Simulation summary

## CdSiPBi (I2₁2₁2₁), +2.4% uniaxial deformation along [010], cell otherwise fixed
r²SCAN results
min. optical phonon freq. at Γ (imag. as negative): 39.34 cm^-1

## VPd2Ni (P4/mmm)
SevenNet-l3i5 (machine-learned potential) results
min. optical phonon freq. at Γ (imag. as negative): 76.87 cm^-1

## BaCuO₄ (P1̄)
PBEsol results
min. optical phonon freq. at Γ (imag. as negative): 79.32 cm^-1

## LiBa₂AgSb₂ (P6̄m2)
PET-MAD-S 1.6 (machine-learned potential) results
min. optical phonon freq. at Γ (imag. as negative): 60.67 cm^-1

## SrCaAgBi (F-43m)
LDA results
min. optical phonon freq. at Γ (imag. as negative): 58.08 cm^-1

## Ti₃C (R3̄c)
GFN1-xTB (tight binding) results
min. optical phonon freq. at Γ (imag. as negative): 166.4 cm^-1

## Y₆WO₁₂ (R3̄), (112̄0) biaxial strain, ε = +3%
PBEsol results
min. optical phonon freq. at Γ (imag. as negative): 97.18 cm^-1
one-third of the trace of the high-frequency dielectric tensor: 4.570
orientationally averaged refractive index in the long-wavelength limit: 2.138

## Ga₄P₃Sb (P3m1)
MACE-MPA-0 (machine-learned potential) results
min. optical phonon freq. at Γ (imag. as negative): 46.29 cm^-1

## Ag2CdI4 (I-42m), +2.4% biaxial strain in the (100) plane, other dimensions held
HSE06 results
min. optical phonon freq. at Γ (imag. as negative): 28.60 cm^-1

## Mg₂Zn₄S₅Se (P3m1)
r²SCAN results
min. optical phonon freq. at Γ (imag. as negative): 37.55 cm^-1
one-third of the trace of the high-frequency dielectric tensor: 4.963
orientationally averaged refractive index in the long-wavelength limit: 2.228
birefringence Δn (ne − no): -0.032

## VPd₃Se₄ (P4̄3m)
r²SCAN results
min. optical phonon freq. at Γ (imag. as negative): 28.89 cm^-1

## α-Al₄SiC₄, +2.25% uniaxial deformation along [112̄0], cell otherwise fixed
r²SCAN+D3(BJ)-ATM results
min. optical phonon freq. at Γ (imag. as negative): 84.76 cm^-1
one-third of the trace of the high-frequency dielectric tensor: 7.191
orientationally averaged refractive index in the long-wavelength limit: 2.682

## L12 MnNi₃, +1% uniaxial deformation along [110]
PBEsol results
min. optical phonon freq. at Γ (imag. as negative): 217.8 cm^-1

## Cu₃In₂ScO₆ (C2/m)
PBEsol results
min. optical phonon freq. at Γ (imag. as negative): 58.56 cm^-1

## TiNb₂Al₉ (Fmmm), under 7.5 GPa pressure
PET-OMat-S (machine-learned potential) results
min. optical phonon freq. at Γ (imag. as negative): 130.2 cm^-1

## stannite CZGS, +1.6% uniaxial deformation along [001]
MACE-MPA-0+D3(BJ) (machine-learned potential) results
min. optical phonon freq. at Γ (imag. as negative): 73.65 cm^-1